DFT results

formula	symmetry	theory	colour CIELAB (L*)	colour CIELAB (a*)	colour CIELAB (b*)	colour CIELAB (C*)
LaY4As5	C2/m	r²SCAN+rVV10	66	2	0.00	2
hexagonal Sr2PdCuP2	P-6m2	r2SCAN	67	-8	2	8